a Si dangling bond (backed by two N and one O) near the interface of Si4O5N2 on Si(001), 1.9 Å into the amorphous Si4O5N2 from interface 1, total charge 0, reaction: Si• + H2S → Si-SH + H by LC-ωPBE + transition-state theory with a kT/h prefactor (remark: one path at one site in one model; not checked against measurements) -> log10 of the zero-point-corrected forward rate per second (at 125 °C) 6.8, log10 of the zero-point-corrected forward rate per second (at 400 °C) 9.5
an N dangling bond (backed by two Si) near the interface of Si3N4 on the polar faces of GaN, 3.3 Å into the amorphous Si3N4 from interface 1, the Ga face, (0001), of GaN against Si3N4, total charge 0, reaction: N• + H2 → N-H + H by HISS + transition-state theory with a kT/h prefactor (remark: one path at one site in one model; not checked against measurements) -> log10 of the zero-point-corrected forward rate per second (at 125 °C) 9.7, log10 of the zero-point-corrected forward rate per second (at 400 °C) 11.2, log10 of the zero-point-corrected reverse rate per second (at 125 °C) 1.7, log10 of the zero-point-corrected reverse rate per second (at 400 °C) 6.5
dangling bond of N3≡Ga• type near the SiO$_2$ interface with both polar faces of Al$_{0.25}$Ga$_{0.75}$N, 0.6 Å into the Al0.25Ga0.75N from interface 1, the metal face, (0001), of Al0.25Ga0.75N against SiO2, total charge 0, reaction: among the atoms of Ga-H + H′2, a step that breaks Ga-H and H-H and forms Ga-O and H-H by HSE06 + transition-state theory with a kT/h prefactor (remark: one path at one site in one model; a more direct path may be much lower; the H2 is bound to the site; not checked against measurements) -> log10 of the zero-point-corrected forward rate per second (at 125 °C) 5.6, log10 of the zero-point-corrected forward rate per second (at 400 °C) 8.8
regular interfacial Si-N bond at polar 4H-SiC faces covered by nitrided SiO$_2$, 1.6 Å into the amorphous SiO2 from interface 1, the Si face, (0001), of 4H-SiC against nitrided SiO2, total charge 0, reaction: Si-N + H2 → Si-H + H-N by HISS + transition-state theory with a kT/h prefactor (remark: one path at one site in one model; may include a change elsewhere in the stack; not checked against measurements) -> log10 of the zero-point-corrected forward rate per second (at 125 °C) -17.6, log10 of the zero-point-corrected forward rate per second (at 400 °C) -4.9, log10 of the zero-point-corrected reverse rate per second (at 125 °C) -4.7, log10 of the zero-point-corrected reverse rate per second (at 400 °C) 2.7
a Si dangling bond (backed by one Ge, one O and one Si) near the interface of SiO2 on Si0.5Ge0.5(001) strained to Si, 0.7 Å into the Si0.5Ge0.5 from interface 2, total charge 0, reaction: Si-H + HF → Si-F + H2 by r2SCAN + transition-state theory with a kT/h prefactor (remark: one path at one site in one model; not checked against measurements) -> log10 of the zero-point-corrected forward rate per second (at 125 °C) -0.8, log10 of the zero-point-corrected forward rate per second (at 400 °C) 5.0
HfO$_2$/Si(001) interface with a nearby oxygen vacancy, 2.7 Å into the amorphous HfO2 from interface 1, the upper (001) face of Si against HfO2, total charge +1, reaction: H in the O vacancy → the vacancy + H on a nearby anion by r2SCAN + transition-state theory with a kT/h prefactor (remark: one path at one site in one model; not checked against measurements) -> log10 of the zero-point-corrected forward rate per second (at 125 °C) -21.1, log10 of the zero-point-corrected forward rate per second (at 400 °C) -6.9, log10 of the zero-point-corrected reverse rate per second (at 125 °C) 4.7, log10 of the zero-point-corrected reverse rate per second (at 400 °C) 8.3
Si dangling orbital (•Si≡Ge2O) in the near-interface region of HfO$_2$/SiO$_2$ on (001)-oriented Si$_{0.75}$Ge$_{0.25}$ strained to the Si lattice, 0.4 Å into the Si0.75Ge0.25 from interface 4, the lower (001) face of Si0.75Ge0.25 against SiO2, total charge 0, reaction: Si-H + H2S → Si-SH + H2 by RPBE + transition-state theory with a kT/h prefactor (remark: one path at one site in one model; not checked against measurements) -> log10 of the zero-point-corrected forward rate per second (at 125 °C) -3.9, log10 of the zero-point-corrected forward rate per second (at 400 °C) 3.2
a Si dangling bond (backed by two O and one Si) near the interface of SiO2 on Si(111), 1.4 Å into the amorphous SiO2 from interface 1, total charge -1, reaction: Si-H + H in a bond of the channel → bare Si + H2 by HSE06 + transition-state theory with a kT/h prefactor (remark: one path at one site in one model; the bonds that change differ from those named; a lower spin state wasn't relaxed; this method missed its lab check) -> log10 of the zero-point-corrected forward rate per second (at 125 °C) -7.5, log10 of the zero-point-corrected forward rate per second (at 400 °C) 1.0, log10 of the zero-point-corrected reverse rate per second (at 125 °C) 9.1, log10 of the zero-point-corrected reverse rate per second (at 400 °C) 10.9
a Si dangling bond (backed by two Si and one O) near the interface of Al2O3 on Si(001), 0.6 Å into the Si from interface 2, the lower (001) face of Si against Al2O3, total charge 0, reaction: Si-F + H2O → Si-OH + HF by r2SCAN+rVV10 + transition-state theory with a kT/h prefactor (remark: one path at one site in one model; an end point may not be fully relaxed; not checked against measurements) -> log10 of the zero-point-corrected forward rate per second (at 125 °C) -11.1, log10 of the zero-point-corrected forward rate per second (at 400 °C) -1.1
V_S near the a-SiO$_2$/1L-MoS$_2$ interface, 1.5 Å into the monolayer MoS2 from interface 2, total charge +1, reaction: H in the S vacancy → the vacancy + H on a nearby anion by r2SCAN+rVV10 + transition-state theory with a kT/h prefactor (remark: one path at one site in one model; may include a change elsewhere in the stack; not checked against measurements) -> log10 of the zero-point-corrected forward rate per second (at 125 °C) -8.4, log10 of the zero-point-corrected forward rate per second (at 400 °C) 0.5, log10 of the zero-point-corrected reverse rate per second (at 125 °C) 1.8, log10 of the zero-point-corrected reverse rate per second (at 400 °C) 6.5
a Si dangling bond (backed by one Ge, one O and one Si) near the interface of HfO2/SiO2 on Si0.5Ge0.5(001) strained to Si, 0.4 Å into the Si0.5Ge0.5 from interface 4, the lower (001) face of Si0.5Ge0.5 against SiO2, total charge 0, reaction: Si-H + HF → Si-F + H2 by r2SCAN + transition-state theory with a kT/h prefactor (remark: one path at one site in one model; not checked against measurements) -> log10 of the zero-point-corrected forward rate per second (at 125 °C) -5.6, log10 of the zero-point-corrected forward rate per second (at 400 °C) 2.2, log10 of the zero-point-corrected reverse rate per second (at 125 °C) -19.6, log10 of the zero-point-corrected reverse rate per second (at 400 °C) -6.1
N vacancy near the interface of Si$_3$N$_4$ on the polar faces of Al$_{0.25}$Ga$_{0.75}$N, 5.8 Å into the Al0.25Ga0.75N from interface 2, the N face, (000-1), of Al0.25Ga0.75N against Si3N4, total charge +2, reaction: H in the N vacancy → the vacancy + H on a nearby anion by HSE06 + transition-state theory with a kT/h prefactor (remark: one path at one site in one model; not checked against measurements) -> log10 of the zero-point-corrected forward rate per second (at 125 °C) -15.1, log10 of the zero-point-corrected forward rate per second (at 400 °C) -3.4